Calculated properties

r2SCAN+rVV10 run on CuZn2Al(100) (Pmmn), 6.4-Å-thick slab finished: calculated band gap = 0.00 eV